{"formula": "rhombohedral ordered Cs0.5Na0.5F", "sg": "R-3m", "xc": "SevenNet-0+D3(BJ) (machine-learned potential)", "shear modulus (Hill average) [GPa]": 15.27, "Young's modulus (Hill average) [GPa]": 39.39, "elastic constant C11 [GPa]": 47.60, "elastic constant C12 [GPa]": 23.59, "elastic constant C13 [GPa]": 21.03, "elastic constant C33 [GPa]": 54.30}
{"formula": "B27 TiSi", "case": "ε_[100] = -2%, uniaxial", "xc": "LDA", "longest distance from Ti to its first shell of neighbours [Å]": 2.699, "mean transverse strain [%]": 0.550}
{"formula": "orthorhombic ZrSi2O6", "sg": "C222", "xc": "SevenNet-0 (machine-learned potential)", "volume [Å³ per atom]": 17.7}
{"formula": "Ti2GaAl", "sg": "Pmm2", "xc": "PET-OMat-S (machine-learned potential)", "volume [Å³ per atom]": 16.0}
{"formula": "ScZrRu3Ni3", "sg": "P-4m2", "case": "at 7.5 GPa", "xc": "LDA", "density of states within about 0.2 eV of the Fermi level [states/eV per atom]": 0.944}
{"formula": "InGaSe2", "case": "sheet", "xc": "GLLB-SC", "hole mass (harmonic mean over directions) [m_e]": 3.414}
{"formula": "rhombohedral ordered K0.5Li0.5TaO3", "sg": "R32", "xc": "SevenNet-l3i5 (machine-learned potential)", "volume [Å³ per atom]": 12.4}
{"formula": "tetragonal NiMnV2", "sg": "P4/mmm", "xc": "PBEsol", "density [g/cm³]": 7.729, "mean distance to the nearest neighbour [Å]": 2.458, "lattice constant a [Å]": 2.888, "lattice constant c [Å]": 5.552, "mean distance from the Ni site to its 8 nearest neighbours [Å]": 2.492}
{"formula": "orthorhombic Ni5Pd4Fe2Mn", "sg": "Pmm2", "xc": "MACE-MPA-0 (machine-learned potential)", "bulk modulus [GPa]": 173}
{"formula": "rutile-type WO2", "xc": "PBE", "density of states within about 0.2 eV of the Fermi level [states/eV per atom]": 0.314}
{"formula": "trigonal CuYTe2", "sg": "P3m1", "case": "+1.2% equibiaxial strain in (10-10)", "xc": "PET-MAD-S 1.6+D3(BJ) (machine-learned potential)", "energy relative to the unstrained cell [meV/atom]": 2.329, "mean in-plane stress, positive in tension [GPa]": 1.126}
{"formula": "rhombohedral AlBNSb", "sg": "R3m", "xc": "PBEsol", "density [g/cm³]": 4.991, "mean distance to the nearest neighbour [Å]": 1.843, "lattice constant a [Å]": 3.398, "lattice constant c [Å]": 17.32, "mean distance from the Sb site to its 3 nearest neighbours [Å]": 2.218}
{"formula": "Ag2PbTe3", "sg": "Cc", "xc": "PBEsol", "density of states within about 0.4 eV of the Fermi level [states/eV per atom]": 0.489}
{"formula": "LaAgOSe", "sg": "I41md", "case": "at 4 GPa", "xc": "PBEsol", "computed smallest direct gap [eV]": 1.094}
{"formula": "trigonal Nb2C", "sg": "P-3m1", "xc": "r2SCAN", "density of states within about 0.2 eV of the Fermi level [states/eV per atom]": 0.343, "mean Fermi velocity [10⁵ m/s]": 3.346}
{"formula": "Sc2SeTe2", "case": "sheet, in-plane uniaxial ε = +3%, ⊥ shortest lattice translation", "xc": "HSE06", "computed smallest direct gap [eV]": 1.896}
{"formula": "monoclinic AlGa4YN6", "sg": "Cm", "xc": "r2SCAN", "volume [Å³ per atom]": 12.1}
{"formula": "trigonal ordered Mg0.5Zn0.5O", "sg": "P3m1", "xc": "rigid-ion Morse (force field)", "lowest optical phonon at the zone centre (negative if imaginary) [cm⁻¹]": 135.7}
{"formula": "tetragonal ordered Hf0.25Ti0.25Zr0.5O2", "sg": "I-42m", "xc": "r2SCAN", "lattice constant a [Å]": 5.033, "lattice constant c [Å]": 10.43, "density [g/cm³]": 6.745, "mean distance to the nearest neighbour [Å]": 1.980, "shortest distance from Zr to its first shell of neighbours [Å]": 2.052, "longest distance from Zr to its first shell of neighbours [Å]": 2.052}
{"formula": "hexagonal ordered LaI1.5Br1.5", "sg": "P-6", "case": "-2% equibiaxial strain in (11-20)", "xc": "PBEsol", "hole mass (harmonic mean over directions) [m_e]": 0.648, "energy relative to the unstrained cell [meV/atom]": 4.578, "mean in-plane stress, positive in tension [GPa]": -1.063}
{"formula": "orthorhombic CoSBr", "sg": "Pmmn", "xc": "r2SCAN", "net magnetic moment [μB per atom]": 0.00}
{"formula": "monoclinic SnSi11", "sg": "Cm", "xc": "GFN1-xTB (tight binding)", "lowest optical phonon at the zone centre (negative if imaginary) [cm⁻¹]": 54.46}
{"formula": "Rb2PtC2", "sg": "P-3m1", "case": "on the lattice of Cs2PtC2", "xc": "PBEsol", "lowest optical phonon at the zone centre (negative if imaginary) [cm⁻¹]": 30.96}
{"formula": "orthorhombic ZnGeAs2", "sg": "Pna21", "xc": "HSE06+D3(BJ)", "computed smallest direct gap [eV]": 0.832, "experiment": "ZnGeAs2 (chalcopyrite, I-42d): band gap 1.15 eV (at Γ)"}